Computed values

| formula | space group | system | method | result |
|---|---|---|---|---|
| Mn2PCl | P4mm | - | rev-vdW-DF2 | magnetization M 0.00 Bohr magnetons per atom |
| AgNi | P3m1 | - | MACE-MPA-0 (machine-learned potential) | formation energy per atom 0.22 eV per atom |
| TiS | P63/mmc | - | MS2 | N(E) within ~0.2 eV of EF 0.499 states/eV per atom |
| Mo6PbSe4S4 | P-1 | -0.5% equibiaxial strain in (001) | PET-OMat-S (machine-learned potential) | mean atomic volume 20.5 Å³ per atom |